We ran r²SCAN+rVV10 on 4H polytype SiC(11-20), adsorbed Br coverage 1.9 nm⁻² on the initially clean surface (simulation cell with a 1.07 nm² cross-section parallel to the surface) (remark: from a provisional projection) and found that its bond-averaged Br-C ICOHP for added Br atoms with C coordination number 1 is -6.02 eV and its mean ICOBI per Br–C bond, added Br with 1 C neighbors is 0.92.